According to TASK, an As vacancy with added F near the interface of Al2O3 on In-terminated InAs(001) (2.0 Å into the InAs from interface 1, the upper cation-terminated (001) face of InAs against Al2O3) (remark: one site in one model; includes a wider rearrangement of the stack; its depth differs with its charge; the same calculation in HSE06 missed its lab check) has a transition level above valence band of InAs (+2/0) of 0.40 eV.
According to r2SCAN+rVV10, polar orthorhombic (Pca21) HfO2 with Na on 6.25% of the cation sites and compensating vacancies on 4.69% of the O sites (stress-free, one quasi-random Hf30Na2O61 cell, single domain, axis 1 the long one and 3 along the polarization as counted from fluorite) (remark: not checked against measurements) has an elastic constant C44 of 73 GPa, an elastic constant C55 of 68 GPa and an elastic constant C66 of 92 GPa.